Calculated properties

According to PBEsol, Rb in Im-3m has a density of states N(E) averaged over approximately EF ± 0.2 eV of 0.886 states/eV per atom, an avg. Fermi velocity vF of 7.349 10⁵ m/s, an isotropic shear modulus μ (Hill approximation) of 0.94 GPa, an E_VRH of 2.56 GPa, a c11 of 3.35 GPa and a c12 of 2.82 GPa. When it is measured, the shear modulus is 0.912 GPa (bcc (A2)), the Young's modulus is 2.35 GPa (bcc, 298 K), the C11 is 3 GPa (bcc, 298 K) and the C12 is 2.5 GPa (cubic, single crystal, 170 K).